With r²SCAN+rVV10, we obtain for Sc3S2 [P63mc] a bulk modulus of 89 GPa. Calculations on Hf₂GaSb₃ [P4̄m2] with r²SCAN+rVV10 yield a bulk modulus of 105 GPa. With DFT (PBEsol), we obtain for ordered Hf₀.₂₅Ti₀.₇₅C [Pm3̄m] a bulk modulus of 258 GPa. With r2SCAN meta-GGA, we obtain for MgCu₃ [Pmmn] a bulk modulus of 106 GPa. Calculations on Sc₇Rh₂Te₂ [Imm2] with r2SCAN meta-GGA yield a bulk modulus of 82 GPa. Calculations on AgCuIn₂Te₄ [I4̄2m] with r²SCAN+rVV10 yield a bulk modulus of 49 GPa. Calculations on ZnGaAlO₄ [Cmcm] with r2SCAN meta-GGA yield a bulk modulus of 193 GPa. Calculations on Gd8Ga7AlO24 [P-1] with r2SCAN meta-GGA yield a bulk modulus of 198 GPa.